Calculated properties

Task: estimate the DFT (PBE) result for Si (space group P63/mmc).
Answer: mean density of states in a window of roughly ±0.2 eV centred on E_F 0.396 states/eV per atom

Q: What does EAM (force field) give for ordered W0.25Mo0.75 (space group P2/m)?
A: The Hill shear modulus is 132.6 GPa, the Young's modulus E in the Hill approximation is 344.9 GPa, the ν_VRH is 0.301, the polycrystalline P-wave velocity is 6.118 km/s, the aggregate shear-wave velocity V_S is 3.265 km/s and the Debye temperature from elastic constants is 433.2 K.